Ti5RhPt4 (P4/mmm, #123) by r²SCAN -> plasma frequency 4.59 eV, rms Fermi velocity 4.24 ×10⁵ m/s, resistivity times mean free path 10.7 ×10⁻¹⁶ Ω m², lowest plasma frequency 4.19 eV, highest plasma frequency 4.77 eV, resistivity times mean free path along best axis 9.70 ×10⁻¹⁶ Ω m²
Na4CePu3S8 (R-3m, #166) by r2SCAN shifted to the HSE06 gap -> refractive index at 589 nm (across c) 2.48, refractive index at 589 nm (along c) 2.11